Simulation summary

formula  space group  functional  remark  density [g/cm^3]
LaAu2InGa  P4/nmm  DFT (r2SCAN)  -  10.5
BaLaCuO3 (barium lanthanum copper oxide)  Cmcm  DFT (r2SCAN)  elastically unstable  5.65